Simulation summary

r2SCAN predicts that BaGaSiH in No. 156 has an electron effective mass of 0.36 m0. r2SCAN+rVV10 predicts that C15H12N2OS in No. 2 has a conduction-band density-of-states effective mass of 5.2 m0, an effective density of states in the conduction band at room temperature of 3e+20 per cm³, an energy separation to the next conduction band of 0.02 eV, a hole mass of 4.1 m0, a hole density-of-states effective mass of 4.6 m0 and a 300 K effective density of valence-band states N_V of 2.5e+20 per cm³.